Computed values

Task: estimate the r2SCAN+rVV10 result for orthorhombic KInBr2 (Pnma, no. 62) (gap: G0W0, wavelength: 589, thickness: 500).
Answer: calculated E_P at the smallest direct gap 0.97 eV

Task: estimate the r2SCAN+U result for monoclinic Ca5Mn4O10 (C2, no. 5) (gap: HSE06, wavelength: 589, thickness: 500).
Answer: calculated E_P at the smallest direct gap 0.07 eV

Task: estimate the DFT (r2SCAN) result for Rb2SnO2 (P212121) (gap: G0W0, wavelength: 589, thickness: 500).
Answer: calculated E_P at the smallest direct gap 1.37 eV

Q: What does r2SCAN+rVV10 give for orthorhombic TaI2Cl2 (Immm, no. 71) (gap: G0W0, wavelength: 450, thickness: 500)?
A: The calculated E_P at the smallest direct gap is 0.04 eV.